Computed values

With hybrid DFT (HSE06), we obtain for PbCdSe2 in R-3m (+1% uniaxial strain along [0001]) a calculated smallest direct gap of 1.350 eV. With DFT (r2SCAN), we obtain for RhAu₃ in Pm-3m a longitudinal speed of sound in a polycrystal of 3.443 km/s, a transverse speed of sound in a polycrystal of 1.138 km/s and an elastic Debye temperature of 151.2 K. With PET-OMat-S (machine-learned potential), we obtain for Sn₄PbGeS₂Te₄ in Cm an energy of formation of -0.31 eV/atom. With hybrid DFT (HSE06), we obtain for Zn₃Se₂Te in Imm2 ((001)-plane biaxial strain: -1.5%) a calculated smallest direct gap of 2.056 eV. With PET-OMat-S (machine-learned potential), we obtain for TiV₄W in F-43m a longitudinal speed of sound in a polycrystal of 5.390 km/s, a transverse speed of sound in a polycrystal of 2.353 km/s and an elastic Debye temperature of 324.5 K. With PET-OMAD-S (machine-learned potential), we obtain for ScInN2 in R-3m (at 6 GPa) a volume of 11.5 Å³/atom. Calculations on ordered GaAs₀.₅Sb₀.₅ in P3m1 (at 2 GPa) with DFT (PBEsol) yield a lowest optical phonon at the zone centre (negative if imaginary) of 33.91 cm⁻¹. Calculations on NaHS in I4/m (-2.4% biaxial strain in the (001) plane) with PBE0 yield a calculated smallest direct gap of 4.711 eV. With DFT (PBEsol), we obtain for CsYIn₂BrCl₅ in P1 a mean electron mass of 0.90 m_e. With hybrid DFT (HSE06), we obtain for TiCuRhGa in F-43m an energy of formation of -0.64 eV/atom. Calculations on LuSb₂O₄Cl in P4/mmm ((100)-plane biaxial strain: +0.8%) with DFT (r2SCAN) yield a calculated smallest direct gap of 1.912 eV. With MACE-MPA-0 (machine-learned potential), we obtain for RuRh in Pmmn a volume of 14.1 Å³/atom. Calculations on Ti4Pt4SnSi3 in P-43m with TM yield a hole mass (harmonic mean over directions) of 0.740 m_e and an energy of mixing from TiPtSn and TiPtSi in the F-43m structure of 21.26 meV/atom. Calculations on Ga₃AlN₃P in P3m1 with hybrid DFT (HSE06) yield a density of states within about 0.2 eV of the Fermi level of 0.038 states/eV per atom, a shear modulus (Hill average) of 80.34 GPa, a Young's modulus (Hill average) of 204.7 GPa, an elastic constant C11 of 255.4 GPa, an elastic constant C12 of 99.48 GPa and an elastic constant C13 of 81.38 GPa. Calculations on ordered MgSi₀.₅Ge₀.₅Sb₂ in I-4 with SG4 yield a lowest optical phonon at the zone centre (negative if imaginary) of 32.98 cm⁻¹. Calculations on Sc₂Se₂Te in Immm with GAM yield a lowest optical phonon at the zone centre (negative if imaginary) of 47.24 cm⁻¹. Calculations on Sr₂BiCl in R-3m with AM05 yield an elastic constant C13 of 18.39 GPa, an elastic constant C33 of 24.32 GPa, an elastic constant C44 of 17.45 GPa, a Poisson's ratio (Hill average) of 0.276, a longitudinal speed of sound in a polycrystal of 2.916 km/s and a transverse speed of sound in a polycrystal of 1.622 km/s. Calculations on MgYCu₂ in P4/mmm with DFT (PBEsol) yield a phonon-limited resistivity at 300 K of 17.2 μΩ cm. Calculations on CdZn2SeTe2 in P3m1 with PET-MAD-S 1.6 (machine-learned potential) (remark: without LO-TO splitting) yield a top optical phonon of 215 cm-1. With DFT (PBEsol), we obtain for RbAuSeS₂ in C2/c a bulk modulus of 15 GPa. With hybrid DFT (HSE06), we obtain for Ge₅Se₆ in C2/m a volume of 22.8 Å³/atom. With DFT (PBEsol), we obtain for LaYP₂ in P4/mmm a bulk modulus of 83 GPa. With DFT (r2SCAN), we obtain for CsCl-type RuSi a bulk modulus of 279 GPa. Calculations on Zn2Mg3Te5 in I-4m2 with B3PW91 yield a calculated smallest direct gap of 2.888 eV.